Calculated properties

Formula  Case  Functional  Average Ga–OH bond length [angstrom]  Ga–water bond distance (avg.) [angstrom]  Mean count of donated hydrogen bonds to outer-sphere water  Mean H-bond count with outer waters (solute as acceptor)
aqueous species Ga(OH)₂(H₂O)₄⁺  octahedral, singlet  B3LYP-D4/C-PCM with 12 explicit outer waters  1.919  2.065  9  4.7